DFT results

formula	symmetry	system	functional	result
monoclinic Fe₂Ca₂NaO₅	C2	-	r2SCAN+U	theoretical density 4.21 g cm⁻³
tetragonal FeNiCa₂O₄	I4/mmm	-	r2SCAN	calculated E_gap 0.00 eV
tetragonal NiCaGe₃	I4mm	-	r2SCAN	V/N 18.1 Å³/atom
orthorhombic CdAgTlTe₂	Pnma	NSP calculation	r2SCAN+rVV10	enthalpy of formation -0.28 eV per atom